DFT-HSE06 gives Ta2MoIr (P4/mmm) an elastic stiffness constant C$_{13}$ of 180.3 GPa, an elastic stiffness constant C$_{33}$ of 470.6 GPa, an elastic stiffness constant C$_{44}$ of 99.98 GPa, a Poisson's ratio (Voigt–Reuss–Hill average) of 0.349, a speed of sound (longitudinal, polycrystalline) of 4.874 km s⁻¹ and a polycrystalline shear wave velocity of 2.347 km s⁻¹.